Calculated properties

Calculations on V4Si2C [Pbam] with r²SCAN yield a nearest neighbours (V–C) of 2.01 Å and a nearest neighbours (V–Si) of 2.48 Å. With r2SCAN with spin–orbit coupling, we obtain for SnBa3Cl8 [I4/mmm] a r2SCAN gap with the coupling of 4.03 eV. Calculations on GaZn2Rh3 [P4/mmm] with r²SCAN yield an electrons per atom (filled shells, Rh 4d) of 8.6, a band centre from the Fermi level (filled shells, Rh 4d) of -2.21 eV, an electrons per atom (filled shells, Zn 3d) of 10, a band centre from the Fermi level (filled shells, Zn 3d) of -6.82 eV, an electrons per atom (filled shells, Ga 4s) of 1.0 and a band centre from the Fermi level (filled shells, Ga 4s) of -7.46 eV. With r2SCAN+rVV10 shifted to the HSE06 gap, we obtain for Pd2Cs3Cl7 [I4/mmm] a refractive index at long wavelengths of 2.54, an electronic permittivity of 6.47, a refractive index at 589 nm of 4.48, a birefringence at long wavelengths of 0.485, a birefringence at 589 nm of 2.327 and an onset of direct absorption at 1 per μm of 2.20 eV. With r²SCAN, we obtain for Ni6VSb [P4/mmm] a bulk modulus of 205 GPa. Calculations on RbCmPo2 [R-3m] with r2SCAN+rVV10 shifted to the HSE06 gap yield a computed onset above band gap of 0.09 eV, an onset of direct absorption at 10 per μm of 2.48 eV, a direct absorption at 589 nm of 4.7 per μm and an efficiency of an ideal solar cell 0.5 μm thick by direct absorption of 24.9 %. Calculations on MoMgBaF7 [P21/c] with HSE yield a computed least direct gap of 4.60 eV. With r2SCAN+U, we obtain for cobalt(II) arsenate hydroxide [Pnnm] an energy above hull of 0.0 meV/atom and a density of 4.20 g/cm³. Calculations on InAg5F8 [I-4] with r2SCAN shifted to the HSE06 gap yield a computed onset above band gap of 0.73 eV, an onset of direct absorption at 10 per μm of 4.76 eV, a direct absorption at 589 nm of 0.096 per μm and an efficiency of an ideal solar cell 0.5 μm thick by direct absorption of 9.9 %. Calculations on CrAlF6 [P-31c] with r2SCAN+U yield a magnetic moment of 0.0 μB per atom. With r²SCAN, we obtain for NpMoC2 [Pnma] a computed band gap of 0.0 eV. Calculations on In3Co2La7 [Cmmm] with r²SCAN yield a permittivity at 633 nm (ε1) of -2.1 and a permittivity at 633 nm (ε2) of 18.